Mg3VRh4 (R-3m) by GGA-PBEsol → density of states within about 0.2 eV of the Fermi level 0.436 states/eV per atom, shear modulus (Hill average) 75.15 GPa, Young's modulus (Hill average) 194.2 GPa, elastic constant C11 257.6 GPa, elastic constant C12 107.5 GPa, elastic constant C13 98.08 GPa
NbRh2Zn (I4/mmm) by GGA-PBEsol → density of states within about 0.2 eV of the Fermi level 0.380 states/eV per atom, mean Fermi velocity 5.686 10⁵ m/s, shear modulus (Hill average) 82.62 GPa, Young's modulus (Hill average) 221.5 GPa, elastic constant C11 289.8 GPa, elastic constant C12 187.8 GPa
Zr2TaGe6 (C222), (001)-oriented surface, 6.9 Å thick by r2SCAN+rVV10 → density of states within about 0.2 eV of the Fermi level 0.650 states/eV per atom
ordered Sn0.5Ge3.5C (I-4m2) by DFT-LDA (remark: doubtful) → density of states within about 0.2 eV of the Fermi level 0.141 states/eV per atom
U2W (I4/mmm) by r2SCAN+SOC → density of states within about 0.2 eV of the Fermi level 2.165 states/eV per atom, mean Fermi velocity 2.135 10⁵ m/s
Pt5Zn4Ga (P4/mmm), (101)-oriented surface, 8.4 Å thick by MGGAC (remark: doubtful: the cells may differ in a second way, such as a distortion that only some of them made, so their differences needn't come from the stated change) → density of states within about 0.2 eV of the Fermi level 0.274 states/eV per atom
NiAuIn2 (P-3m1), (11-20)-oriented surface, 8.3 Å thick by GGA-PBEsol → density of states within about 0.2 eV of the Fermi level 0.445 states/eV per atom
ScZr2In3 (Cmmm), (100) surface, 13.2 Å film by HSE → density of states within about 0.2 eV of the Fermi level 0.641 states/eV per atom
TiPdNiAu (I-4m2), (100) surface, 5.8 Å film by optB86b-vdW → density of states within about 0.2 eV of the Fermi level 0.969 states/eV per atom
CoIn2 (Fddd), (100)-oriented surface, 7.7 Å thick by HSE → density of states within about 0.2 eV of the Fermi level 0.276 states/eV per atom, largest spin moment on one atom 1.863 μB
CoAu3Al6 (P3m1), (11-20)-oriented surface, 6.3 Å thick by BEEF-vdW (remark: doubtful) → density of states within about 0.2 eV of the Fermi level 0.462 states/eV per atom
WMo6 (I4/mmm), (101) surface, 9.3 Å film by HISS → density of states within about 0.2 eV of the Fermi level 0.563 states/eV per atom